DD-RSH-CAM gives the point defect P_i in Zn4SeS3 (P-43m, #215) (chemically ordered alloy) a minimum P–S interatomic distance in charge state +3 of 2.11 Å, a minimum P–S interatomic distance in charge state +1 of 2.13 Å, a minimum P–S interatomic distance in charge state 0 of 2.02 Å and a minimum P–S interatomic distance in charge state -1 of 2.09 Å.